First-principles data

Q: What does transition-state theory on optB88-vdW//r²SCAN+rVV10 give for the reaction Zr(NMe2)4 → ZrC8H24N4(H)* (in which the surface's O-H bond parts, with what it took from the surface in brackets; Zr(NMe2)4 = tetrakis(dimethylamido)zirconium) on amorphous HfO2 with 6.7 OH per nm² (1.19 nm² cell, gas at 10 Pa) (remark: r2SCAN+rVV10 missed its lab check on sticking probabilities; from a constrained structure, not a true saddle; one patch of a glass that a learned potential made; with estimated vibrations)?
A: The log10(k_rev/s⁻¹) at 250 °C is 6.7 and the log10(r_fwd / s⁻¹) per site at 250 °C, reverse reaction neglected is 4.1.